Calculated properties

Compound	Symmetry	Method	Energy separation between the two highest valence bands [eV]
Pr2NF3	C2/m	DFT (r2SCAN)	0.64
monoclinic BaHf(PO4)2	C2/m, no. 12	DFT (r2SCAN)	0.01
trigonal FrRbSeO3	P-3m1, no. 164	DFT (r2SCAN)	0.00
SrCaU2O8	R-3m	DFT (r2SCAN)	0.01